DFT results

When a neutral selenium self-interstitial in GeSb2Se4 [R3m, rhombohedral] (vs. pure elements, 28 atoms/cell) is calculated with rev-vdW-DF2, the defect formation energy is 1.6 eV. When a neutral silicon vacancy (site 4 of 4) in Ge3Si [Pm, monoclinic] (supercell of 64 atoms, under silicon-rich conditions) is calculated with r²SCAN+rVV10 (remark: doubtful), the defect formation energy is 3.0 eV. We ran GGA-PBEsol on a neutral barium vacancy in Na16Ba6N [Im-3m, cubic] (vs. pure elements, 46 atoms/cell) and found that its defect formation energy is 0.6 eV. When a neutral palladium vacancy (11-fold site) in CaPd6As4 [P-6m2, hexagonal] (vs. pure elements, 33 atoms/cell) is calculated with HSE (remark: doubtful: it includes the strain energy of another functional's geometry), the defect formation energy is 1.3 eV.